Calculated properties

## CaN6Ta4 (Cmcm, orthorhombic)
r2SCAN meta-GGA results
electron occupation of the 5d subshell per tantalum atom: 3.0
band center ε_5d − EF of occupied Ta states: -4.74 eV
electron occupation of the 2p subshell per nitrogen atom: 4.2
band center ε_2p − EF of occupied N states: -4.90 eV

## C7H10B2O5 (P-1, triclinic)
r2SCAN+rVV10 results
electron occupation of the 2p subshell per carbon atom: 2.9
mean energy of the filled carbon 2p states measured from the valence band edge: -4.20 eV
electron occupation of the 1s subshell per hydrogen atom: 0.6
mean energy of the filled hydrogen 1s states measured from the valence band edge: -5.78 eV
electron occupation of the 2p subshell per boron atom: 1.3
mean energy of the filled boron 2p states measured from the valence band edge: -4.92 eV

## CeCl2F (C2/c, monoclinic)
r2SCAN+U results
electron occupation of the 5d subshell per cerium atom: 1.1
mean energy of the filled cerium 5d states measured from the valence band edge: -4.33 eV
electron occupation of the 4f subshell per cerium atom: 1.2
mean energy of the filled cerium 4f states measured from the valence band edge: -0.22 eV
electron occupation of the 3p subshell per chlorine atom: 5.4
mean energy of the filled chlorine 3p states measured from the valence band edge: -3.03 eV

## Co3SbSn5 (P2/m, monoclinic)
r2SCAN meta-GGA results
electron occupation of the 3d subshell per cobalt atom: 8.1
band center ε_3d − EF of occupied Co states: -1.81 eV
electron occupation of the 5s subshell per tin atom: 1.6
band center ε_5s − EF of occupied Sn states: -7.23 eV
electron occupation of the 5p subshell per tin atom: 2.5
band center ε_5p − EF of occupied Sn states: -3.13 eV

## NiO24P6V3 (P1, triclinic)
r2SCAN+U results
electron occupation of the 3d subshell per nickel atom: 8.0
mean energy of the filled nickel 3d states measured from the valence band edge: -3.14 eV
electron occupation of the 3d subshell per vanadium atom: 2.8
mean energy of the filled vanadium 3d states measured from the valence band edge: -4.70 eV
electron occupation of the 3p subshell per phosphorus atom: 1.0
mean energy of the filled phosphorus 3p states measured from the valence band edge: -5.51 eV

## Au2Cu2Sb (P4/mbm, tetragonal)
r2SCAN meta-GGA results
electron occupation of the 5p subshell per antimony atom: 3.5
band center ε_5p − EF of occupied Sb states: -4.15 eV

## IrNiScZr (F-43m, cubic)
r2SCAN meta-GGA results
electron occupation of the 3d subshell per scandium atom: 1.9
band center ε_3d − EF of occupied Sc states: -2.82 eV
electron occupation of the 4d subshell per zirconium atom: 3.1
band center ε_4d − EF of occupied Zr states: -3.00 eV
electron occupation of the 3d subshell per nickel atom: 8.8
band center ε_3d − EF of occupied Ni states: -2.20 eV

## Mn2SnO4 (Pbam)
r2SCAN+U results
electron occupation of the 2p subshell per oxygen atom: 5.2
mean energy of the filled oxygen 2p states measured from the valence band edge: -4.04 eV

## TiTcGa (I4mm)
r2SCAN meta-GGA results
electron occupation of the 3d subshell per titanium atom: 2.8
mean energy of the filled titanium 3d states measured from the valence band edge: -2.01 eV
electron occupation of the 4d subshell per technetium atom: 6.3
mean energy of the filled technetium 4d states measured from the valence band edge: -2.13 eV
electron occupation of the 4s subshell per gallium atom: 1.1
mean energy of the filled gallium 4s states measured from the valence band edge: -7.17 eV

## Au4Sc (I4/m, tetragonal)
r2SCAN meta-GGA results
electron occupation of the 3d subshell per scandium atom: 1.9
band center ε_3d − EF of occupied Sc states: -2.82 eV
electron occupation of the 5d subshell per gold atom: 9.7
band center ε_5d − EF of occupied Au states: -4.72 eV

## AgCl3Cs2 (Pnma, orthorhombic)
r2SCAN+rVV10 results
electron occupation of the 5p subshell per cesium atom: 6.0
mean energy of the filled cesium 5p states measured from the valence band edge: -6.72 eV
electron occupation of the 4d subshell per silver atom: 9.9
mean energy of the filled silver 4d states measured from the valence band edge: -1.64 eV
electron occupation of the 3p subshell per chlorine atom: 5.7
mean energy of the filled chlorine 3p states measured from the valence band edge: -1.71 eV

## C12H26S2 (P-1, triclinic)
r2SCAN+rVV10 results
electron occupation of the 2p subshell per carbon atom: 3.2
electron occupation of the 1s subshell per hydrogen atom: 0.7
mean energy of the filled hydrogen 1s states measured from the valence band edge: -5.05 eV
electron occupation of the 3p subshell per sulfur atom: 4.4
mean energy of the filled sulfur 3p states measured from the valence band edge: -2.49 eV